First-principles data

When the etch step (*Si)2(*SiBr)SiBr + Br2(g) → (*Si)2SiBr2 + *SiBr2 (Br2 breaking the Si-Si dimer bond) on Si(100)-(2×1) passivated with one Br per dimer atom (two per dimer) (1.18 nm² supercell) is calculated with RPBE//r²SCAN+rVV10 (remark: r2SCAN+rVV10 missed its lab check on barriers; a ligand bridges two atoms, which the equation doesn't show; a lower path may exist), the Eb,rev is 0.34 eV.

We ran RPBE//r²SCAN+rVV10 on the etch step *In + *AsH2 + HF(g) → *In-F + AsH3(g) (HF turning AsH2 into AsH3, with its F going to In; once the site has reacted with 2 HF) on bare In0.5Ga0.5As(110) (1.46 nm² cell) (remark: not checked against measurements; a higher saddle may lie on the way; the alloy is an ordered stand-in; the barrier may be largely the molecule's release from another site; the saddle covers only a later part of the step; the saddle covers only part of the step) and found that its energy barrier for the back reaction from the adsorbed product complex is 0.62 eV.

We ran r²SCAN+rVV10 on the etch step *Ga + *OH + HF(g) + HF(g) → *Ga-F + HF(g) + H2O(g) (HF turning OH into H2O, with a second HF as the proton's relay) on hydroxylated β-Ga2O3(010) with 5.8 μ1-OH and 5.8 μ-OH per nm² (cell area 1.37 nm²) (remark: not checked against measurements; a higher saddle may lie on the way; the saddle covers only a later part of the step; the saddle covers only part of the step) and found that its energy barrier for the back reaction from the adsorbed product complex is 0.46 eV.

We ran r²SCAN+rVV10 on the reaction O-H* + MoO2Cl2 → O-MoO2Cl* + HCl (first ligand exchange) on hydroxylated hexagonal La2O3(0001), with 10.0 OH per nm² (1.20 nm² cell) (remark: this method missed its lab check on barriers; a higher saddle may lie on the way; a lower path may exist; the saddle covers only a later part of the step; the saddle covers only part of the step; the saddle may be that of another motion) and found that its reverse barrier from an intermediate is 0.07 eV.

We ran RPBE//r²SCAN+rVV10 on the ligand transfer O* + GeF4 → O-GeF3* + F*, which hands F to a top Zn atom (originally bonded to 3 O) on bare wurtzite ZnO(10-10) (1.34 nm² cell) (remark: not checked against measurements; a higher saddle may lie on the way; the saddle covers only a later part of the step; the saddle covers only part of the step) and found that its Eb,rev is 0.34 eV.

When a regular Si-O bond near the HfO2/Si(001) interface (0.1 Å into the Si from interface 2, the lower (001) face of Si against HfO2, total charge 0, reaction: Si-O + H2 → Si-H + H-O) is calculated with DFT-r2SCAN (remark: one path at one site in one model; the products have a lower arrangement; not checked against measurements), the ETS − EFS is 0.66 eV and the energy of reaction (final minus initial state) is 1.64 eV.

When the reaction Hf(NMe2)4 → Hf(NMe2)3* + NMe2* (dissociative adsorption) on clean Pt(111) (1.07 nm² supercell) is calculated with r²SCAN+rVV10 (remark: this method missed its lab check on barriers; a higher saddle may lie on the way; crowded by its periodic images; its electronic state is in doubt; the saddle covers only a later part of the step; the saddle covers only part of the step), the energy barrier of the reverse step is 0.06 eV.

When the reaction NH3(g) + H* → NH2* + H2(g) (exchange with a surface group; the molecule's H atom bonds to the surface group's H atom, and the rest of the molecule stays on the surface) at a surface In atom on InN (11-20) surface, otherwise clean (1.40 nm² supercell) is calculated with HSE06-D3(BJ)//r²SCAN+rVV10 (remark: not checked against measurements; a higher saddle may lie on the way; a lower path may exist; the barrier may be largely the molecule's release from another site; the saddle covers only a later part of the step; the saddle covers only part of the step), the reverse barrier height with respect to the products in their adsorbed state is 0.09 eV.

When the etch step CCl4(g) → CCl3 (on 2 Mg) + Cl (on 2 Mg), where the CCl3 is held only through its Cl, with no bond from its C to the surface (CCl4 breaking its C-Cl bond) on bare (100)-oriented MgO substrate (cell area 1.41 nm²) is calculated with r²SCAN+rVV10 (remark: not checked against measurements; a far lower form of the product probably exists; the saddle may be that of another motion), the Ea (reverse) is 0.04 eV.

We ran HSE06-D3(BJ)//r²SCAN+rVV10 on the reaction O-H* + Ta(NMe2)5 → O-Ta(NMe2)4* + HNMe2 (first ligand exchange) on bixbyite In2O3(111) with a bridging hydroxyl coverage of 3.4 OH/nm² (1.78 nm² supercell) (remark: r2SCAN+rVV10 missed its lab check on barriers; a barrierless path may exist; charge probably enters the slab's conduction band, so it's sensitive to the k-mesh and method) and found that its reverse barrier height with respect to the products in their adsorbed state is 0.88 eV.

When the etch step *RuO3 + *O → RuO4(g) (the Ru is an adatom, and takes O from the terrace) on Ru(10-10) with 1.1 O per nm² on its terrace (0.92 nm² cell) is calculated with r²SCAN+rVV10 (remark: not checked against measurements; a higher saddle may lie on the way; its electronic state is in doubt; r2SCAN+rVV10's magnetism here may be an artefact; the saddle may be that of another motion), the energy barrier of the back reaction from the adsorbed products is 0.60 eV.

We ran DFT-r2SCAN on a Si dangling bond (backed by three Si, a centre of the Pb family) near the interface of SiO2 on Si0.75Ge0.25(110) pseudomorphic to Si (0.7 Å into the Si0.75Ge0.25 from interface 2, total charge 0, reaction: Si• + H2O → Si-OH + H) (remark: one path at one site in one model; the bonds that change differ from those named; the released atom ends up bonded, not free; the products have a lower arrangement; not checked against measurements) and found that its ETS − EFS is 0.63 eV.

When the etch step *PH2 + *PH → *P + PH3(g) (PH3 forming from PH2 and a neighbouring PH; once the site has reacted with 3 HF) on InP (110) surface, no adsorbates (1.47 nm² supercell) is calculated with ωB97M-V//r²SCAN+rVV10 (remark: not checked against measurements; a higher saddle may lie on the way; the initial surface may have a lower form; the reference surface relaxed to a lower form; the saddle covers only a later part of the step; the saddle covers only part of the step), the energy barrier of the back reaction from the adsorbed products is 0.67 eV.

When the etch step *GaCl + HCl(g) → *GaCl-Cl + H (on 1 N), where Cl is shared with Ga and Ga (HCl splitting its H-Cl bond) on GaN(0001) at θ(Cl) = 0.75 ML with respect to top-layer Ga (Ga site with initial d(Ga–N) = 1.94, 1.95, 1.97 Å and d(Ga–Cl) = 2.17 Å, 1.05 nm² supercell) is calculated with RPBE//r²SCAN+rVV10 (remark: not checked against measurements; a higher saddle may lie on the way; a lower path may exist; the polar slab has an unscreened field; the saddle covers only a later part of the step; the saddle covers only part of the step), the Eb,rev is 1.01 eV.

We ran rev-vdW-DF2//r²SCAN+rVV10 on the etch step (*N)2(*NH)SiF + HF(g) → (*N)2SiF2···*NH2 (HF adding across the Si-N back bond (to *NH)) on amorphous Si3N4 with F and NH surface densities of 4.3 and 4.3 nm⁻², respectively (reacting Si (pre-reaction bonds Si–F 1.59, Si–N 1.69/1.80/1.84 Å), 1.16 nm² slab cell) (remark: r2SCAN+rVV10 missed its lab check on barriers; its edge-sharing tetrahedra may be unusually reactive; one patch of a glass that a learned potential made; one site of one small amorphous model; other bonds change too; the surface is metastable, as it has a lower form) and found that its Ea (reverse) is 3.86 eV.

We ran r²SCAN+rVV10 on a regular Si–O bond near the m-HfO2(001)/a-SiO2 interface (0.6 Å into the amorphous SiO2 from interface 1, total charge 0, reaction: Si-O + HF → Si-F + H-O) (remark: one path at one site in one model; the bonds that change differ from those named; an end point may not be fully relaxed; the path dips below its end; not checked against measurements) and found that its ETS − EFS is 1.01 eV and its energy of reaction (final minus initial state) is 0.59 eV.

When the reaction O-H* + ZrCp(NMe2)3 → O-Zr(C5H5)(NMe2)2* + HNMe2 (first ligand exchange) on α-cristobalite SiO2(101) with single silanols (one OH per surface Si) at 4.9 per nm² (1.63 nm² supercell) is calculated with rev-vdW-DF2//r²SCAN+rVV10 (remark: r2SCAN+rVV10 missed its lab check on barriers; a barrierless path may exist; a higher saddle may lie on the way; the saddle covers only a later part of the step; the saddle covers only part of the step), the reverse barrier height with respect to the products in their adsorbed state is 0.24 eV.

We ran DFT-r2SCAN on a Si dangling bond (backed by three Si, a centre of the Pb family) near the interface of SiO2 on Si(001), model 3 (0.9 Å into the Si from interface 1, total charge 0, reaction: Si-H + HF → Si-F + H2) (remark: one path at one site in one model; the products have a lower arrangement; not checked against measurements) and found that its ETS − EFS is 1.95 eV and its energy of reaction (final minus initial state) is -0.42 eV.

We ran HSE06+D3(BJ) on an S vacancy near the interface of amorphous HfO2 on monolayer WS2 (1.5 Å into the monolayer WS2 from interface 2, total charge +1, reaction: H in the S vacancy → the vacancy + H on a nearby anion) (remark: one path at one site in one model; the products have a lower arrangement; not checked against measurements) and found that its ETS − EFS is 2.58 eV and its energy of reaction (final minus initial state) is -0.69 eV.

We ran HSE06-D3(BJ)//r²SCAN+rVV10 on the etch step (*Si)SiF3 + *Ge-F → *Si-*Ge + SiF4(g), where the two that stay were already bonded before the step (SiF4 leaving, with a neighbour's F; once the site has reacted with 2 F2) on Si0.5Ge0.5(100)-(2×1), with one F on each dimer atom (at the Si that starts bonded to F at 1.56, F at 1.58, F at 1.60 and Si at 2.33 Å, whose 2.33 Å bond breaks, 1.22 nm² cell) (remark: r2SCAN+rVV10 missed its lab check on barriers; may include the relief of strain in an etched pit; one random arrangement of the alloy) and found that its energy barrier for the back reaction from the adsorbed product complex is 1.00 eV.

When the ligand transfer F* + B(OCH3)3 → OCH3* + BF(OCH3)2, which hands OCH3 to a top Hf atom (originally bonded to 5 F and 3 O) on fluorinated (-111) surface of monoclinic HfO2 with 18.3 F atoms per nm² (1.31 nm² supercell) is calculated with ωB97M-V//r²SCAN+rVV10 (remark: r2SCAN+rVV10 missed its lab check on barriers; a higher saddle may lie on the way; other bonds change too; the barrier may be largely the molecule's release from another site; the starting site has a lower form; the surface is metastable, as it has a lower form), the energy barrier of the back reaction from the adsorbed products is 0.60 eV.

We ran HSE06-D3(BJ)//r²SCAN+rVV10 with a ωB97M-V cluster correction on the reaction Si3H8(g) → Si2H5* + SiH3* (dissociative adsorption) at the two atoms of one dimer (bare Ge and bare Ge) on Ge(001)-(2×1) with all other surface sites capped by Cl (2.56 nm² supercell) (remark: r2SCAN+rVV10 missed its lab check on barriers; one fragment hasn't reached its own site; other bonds change too) and found that its energy barrier of the reverse step is 0.18 eV.

We ran HSE06-D3(BJ)//r²SCAN+rVV10 on the reaction Mg(C5H5)2(g) + NH2* → NH(MgC5H5)* + C5H6(g) (exchange with a surface group; the two bonds swap partners) at a surface Ga atom on otherwise clean Al0.25Ga0.75N(10-10) (a neighbouring N bears H, 1.29 nm² cell) (remark: not checked against measurements; a higher saddle may lie on the way; crowded by its periodic images; one random arrangement of the alloy; the saddle covers only a later part of the step; the saddle covers only part of the step) and found that its reverse barrier height with respect to the products in their adsorbed state is 0.64 eV.

When the etch step Cl2(g) → Cl (on 1 O and 1 Ti) + Cl (on 1 Ti), with the surface's Ti-O parted (Cl2 breaking its Cl-Cl bond) on anatase TiO2(001) without adsorbates (1.28 nm² supercell) is calculated with r²SCAN+rVV10 (remark: not checked against measurements; a higher saddle may lie on the way; a lower path may exist; the saddle covers only a later part of the step; the saddle covers only part of the step; the surface is metastable, as it has a lower form), the Eb,rev is 0.33 eV.